We ran r2SCAN on Ag substituting for Hg (site 2 of 2) in Hg2Mo2O7 (P-1) (1 in 8) and found that its net spin moment of the cell is 1 μB and its largest spin moment on one atom is 0.175 μB.
When an Au atom occupying a Ru lattice site in YRu2Ga2B (P4/mmm) (site fraction 1/8) is calculated with vdW-DF3-opt1, the density of states within about 0.4 eV of the Fermi level is 0.415 states/eV per atom.